At the ωB97M-V/SMD//B3LYP-D4 with 12 explicit outer waters level, [Fe(C2H7NO)(H2O)5]³⁺ dissolved in water (octahedral, sextet, ligand bound by 1 alcohol O, protonated at amine N; ligand, in any protonation state: ethanolamine) shows a total intrinsic atomic orbital (IAO) charge on the outer waters of 0.76 e.